[DFT-r2SCAN] indium phosphate (I41/amd, no. 141): energy above the convex hull = 38 meV per atom, cohesive energy (E_coh) = 5.07 eV/atom, ρ = 5.28 g cm⁻³; vs measured: InPO4 (orthorhombic, Cmcm): density 4.828 g/cm³
[r2SCAN+U] BiZnCrO5 (P21/c, no. 14): mean atoms-in-molecules (AIM) basin volume for Bi = 20.1 Å^3, mean atoms-in-molecules (AIM) basin volume for Zn = 9.0 Å^3, mean atoms-in-molecules (AIM) basin volume for Cr = 7.8 Å^3, mean atoms-in-molecules (AIM) basin volume for O = 14.7 Å^3
[r2SCAN+rVV10 shifted to the HSE06 gap] Tl2UO2F4 (C2/m): long-wavelength index of refraction = 1.86, electronic contribution to the dielectric constant = 3.46, refractive index at 589 nm = 1.90, Δn(λ → ∞) = 0.166, Δn at 589 nm = 0.171, Abbe number = 35
[DFT-r2SCAN] NbVNi2 (P4/mmm, no. 123): average Nb Bader charge = 0.76 e, average V Bader charge = 0.78 e, average Ni Bader charge = -0.77 e
[DFT-r2SCAN] Ca4Pt2In5 (P2/m): V/N = 25.5 Å³ per atom
[DFT-r2SCAN] LaY3Co (Pm-3m, no. 221): principal EFG component Vzz at the La site = 0.00 ×10²¹ V/m², principal EFG component Vzz at the Y site = -11.3 ×10²¹ V/m², EFG asymmetry parameter η at the Y site = 0.00, principal EFG component Vzz at the Co site = 0.00 ×10²¹ V/m²
[r2SCAN+U] Sr4Fe3ReO12 (Im-3m, no. 229): V/N = 12.3 Å³ per atom
[r2SCAN+rVV10] C30H28S2 (P-1, no. 2): computed VBM–CBM gap = 2.20 eV